- the gas-phase reaction Mo(cyclo[CH2CHCHCHCHCHCH])(CO)2 + Si(NH2)(OSiH3)3 → MoH(NHSi(OSiH3)3)(cyclo[CH2CHCHCHCHCHCH])(CO)2, second reactant: a molecular model of an amino group on oxide; surface modeled: silicon oxynitride: PBE0-D3(BJ)//ωB97X-D3(BJ) (remark: not checked against measurements; a species has a lower, rearranged form; the path may end in a higher isomer of the product) 298 K reaction enthalpy -51.3 kJ/mol
- gallium nitride, Ge–Ca complex (GeGa–CaGa), charge 0, atom: N with 1 Ge at 1.83 Å, 2 Ga at 1.93 Å and 1 Ca at 2.25 Å, 1.8 Å from the defect: PBEsol ΔSCF on r2SCAN geometries (remark: such values missed their lab check) E_B(N 1s) − E_B(N 1s, perfect crystal) -0.25 eV
- InF3(01-12), ligand transfer F* + AlCl(CH3)2 → Cl* + AlF(CH3)2, which hands Cl to a top In atom (originally bonded to 6 F; already with 1 Cl in place of as many F), 1.17 nm² cell: transition-state theory on rev-vdW-DF2//r2SCAN+rVV10 (remark: r2SCAN+rVV10 missed its lab check on barriers; a barrierless path may exist; a higher saddle may lie on the way; a lower path may exist; other bonds change too; the barrier may be largely the molecule's release from another site; the products lie above the transition state) log10(k/s⁻¹) from the adsorbed state at 150 °C -2.1, log10(k/s⁻¹) from the adsorbed state at 250 °C 0.7, log10(k/s⁻¹) from the adsorbed state at 350 °C 2.6
- isolated Sb adatom on Hf(0001) at an A step (square microfacet): PBEsol relative energy of the lower-edge step site (terrace = 0) -0.718 eV
- polar o-phase (Pca21) Hf₀.₅Zr₀.₅O₂ (001) film with 6 layers of metal ions and vacuum on both sides, P ∥ c, Hf/Zr layer-ordered, 1×2 supercell, passivated by 2 OH⁻ on the +P face and 2 H⁺ on the −P face, 2 Dy_Hf + 1 V_O per 53 Å², dopants in the central layers: r2SCAN+rVV10 (remark: not checked against measurements; includes the doped film's leaving its phase; includes a move of the O vacancy to the surface; sensitive to the arrangement of H; the k-mesh can miss a band edge; 4f levels left out) surface ionization energy at the positive end of the polarization 5.27 eV, IP (P⁻ surface) 7.20 eV, electron affinity of the positive polar surface 2.62 eV, electron affinity (EA) on the face with negative polarisation charge 4.55 eV, calculated band-gap energy (counting any surface states) 2.65 eV
- Al₂O₃ on InGaZnO₄ (both amorphous), O atom (bonded to 1 N at 1.22 Å; bonded to the added N; 3.3 Å into the amorphous InGaZnO4 from the interface) at N on O's site with added H (charge +6; 3.7 Å into the amorphous InGaZnO4 from the interface) in a stack: HSE06 (remark: one small model of the interface; includes a wider rearrangement of the stack; an unsure alignment; atoms move off their sites) IAO atomic charge of oxygen in the electronic ground state -0.32 e
- ordered Ga₀.₂₅Al₀.₇₅P (P4̄3m), S on the P site (SP), ordered phase of the alloy: r2SCAN with HSE06 band edges + a hydrogenic model with r2SCAN's band mass (remark: this method missed its lab check) (1+/0) level relative to the valence band maximum 2.16 eV, donor ionization energy (1+/0) 0.15 eV
- CH₃CH(CH₃)NCCH₂* → CH₃C(CH₃)NCCH₂* + H* on Al/Cu-terminated η2-CuAl(001) (axes b < c < a): RPBE//rev-vdW-DF2 E_a from the adsorbed reactant 1.01 eV, transition-state energy referenced to the vapour-phase reactant -0.50 eV